{"compound": "MgAs2", "space_group": "No. 98", "method": "r2SCAN+rVV10", "shear modulus μ [GPa]": 20, "Young's modulus [GPa]": 52}
{"compound": "Mn2LiP5O16", "space_group": "No. 7", "method": "r2SCAN+U", "shear modulus μ [GPa]": 23, "Young's modulus [GPa]": 60}
{"compound": "CoFe4SiB2", "space_group": "No. 140", "method": "r²SCAN", "shear modulus μ [GPa]": 110, "Young's modulus [GPa]": 281}
{"compound": "cobalt arsenic sulfide (CoAsS)", "space_group": "No. 31", "method": "r²SCAN", "shear modulus μ [GPa]": 110, "Young's modulus [GPa]": 262}
{"compound": "CuTb2CsSe4", "space_group": "No. 63", "method": "r²SCAN", "shear modulus μ [GPa]": 28, "Young's modulus [GPa]": 70}
{"compound": "double perovskite RuLa2NaO6", "method": "r²SCAN", "shear modulus μ [GPa]": 55, "Young's modulus [GPa]": 143}
{"compound": "Fe11VY", "space_group": "No. 44", "method": "r²SCAN", "shear modulus μ [GPa]": 79, "Young's modulus [GPa]": 199}
{"compound": "In5Y3O12", "space_group": "No. 230", "method": "r²SCAN", "shear modulus μ [GPa]": 57, "Young's modulus [GPa]": 152}
{"compound": "Au2SnSeS2", "space_group": "Cmc21", "method": "r2SCAN+rVV10", "shear modulus μ [GPa]": 10, "Young's modulus [GPa]": 25}
{"compound": "RuLu2", "space_group": "No. 140", "method": "r²SCAN", "shear modulus μ [GPa]": 35, "Young's modulus [GPa]": 92}
{"compound": "V2TiC3", "space_group": "No. 71", "method": "r²SCAN", "shear modulus μ [GPa]": 218, "Young's modulus [GPa]": 527}
{"compound": "strontium phosphinate (Sr(H2PO2)2)", "space_group": "No. 15", "method": "r2SCAN+rVV10", "shear modulus μ [GPa]": 16, "Young's modulus [GPa]": 38}
{"compound": "silver gallate (AgGaO2)", "space_group": "No. 33", "method": "r2SCAN+rVV10", "shear modulus μ [GPa]": 15, "Young's modulus [GPa]": 42}
{"compound": "KLa2CuSe4", "space_group": "Cmcm", "method": "r2SCAN+rVV10", "shear modulus μ [GPa]": 22, "Young's modulus [GPa]": 57}
{"compound": "Nd6RuO12", "space_group": "R-3", "method": "r²SCAN", "shear modulus μ [GPa]": 59, "Young's modulus [GPa]": 156}
{"compound": "Ti2Sr3O6", "space_group": "No. 139", "method": "r²SCAN", "shear modulus μ [GPa]": 74, "Young's modulus [GPa]": 186}
{"compound": "Sc2Co2O3S2", "space_group": "No. 44", "method": "r²SCAN", "shear modulus μ [GPa]": 51, "Young's modulus [GPa]": 135}
{"compound": "Co4Zr4Si7", "space_group": "No. 139", "method": "r²SCAN", "shear modulus μ [GPa]": 127, "Young's modulus [GPa]": 312}
{"compound": "Na2K4TeO6", "space_group": "No. 14", "method": "r²SCAN", "shear modulus μ [GPa]": 28, "Young's modulus [GPa]": 72}
{"compound": "W2Zr", "space_group": "No. 227", "method": "r²SCAN", "shear modulus μ [GPa]": 93, "Young's modulus [GPa]": 245}
{"compound": "MoYC2", "space_group": "No. 62", "method": "r²SCAN", "shear modulus μ [GPa]": 112, "Young's modulus [GPa]": 284}
{"compound": "ordered Zr0.5Ti0.5B2", "space_group": "No. 191", "method": "r²SCAN", "shear modulus μ [GPa]": 250, "Young's modulus [GPa]": 562}
{"compound": "BeAg2GeS4", "space_group": "No. 82", "method": "r²SCAN", "shear modulus μ [GPa]": 22, "Young's modulus [GPa]": 60}
{"compound": "mcbirneyite (copper(II) orthovanadate)", "method": "r2SCAN+U+rVV10", "shear modulus μ [GPa]": 35, "Young's modulus [GPa]": 92}
{"compound": "AlNaS2", "space_group": "No. 122", "method": "r2SCAN+rVV10", "shear modulus μ [GPa]": 11, "Young's modulus [GPa]": 29}
{"compound": "LiSc2O3", "space_group": "Cmmm", "method": "r²SCAN", "shear modulus μ [GPa]": 119, "Young's modulus [GPa]": 292}
{"compound": "GaCd2CuTe4", "space_group": "No. 121", "method": "r²SCAN", "shear modulus μ [GPa]": 19, "Young's modulus [GPa]": 50}
{"compound": "Sc5As4Te", "space_group": "No. 166", "method": "r²SCAN", "shear modulus μ [GPa]": 58, "Young's modulus [GPa]": 141}
{"compound": "CdAsP", "space_group": "I212121", "method": "r2SCAN+rVV10", "shear modulus μ [GPa]": 26, "Young's modulus [GPa]": 66}
{"compound": "lead disulfide (PbS2)", "space_group": "No. 164", "method": "r2SCAN+rVV10", "shear modulus μ [GPa]": 15, "Young's modulus [GPa]": 39}
{"compound": "AlFeO3", "space_group": "No. 161", "method": "r²SCAN", "shear modulus μ [GPa]": 119, "Young's modulus [GPa]": 305}
{"compound": "RhTbO3", "space_group": "No. 62", "method": "r2SCAN+U", "shear modulus μ [GPa]": 78, "Young's modulus [GPa]": 208}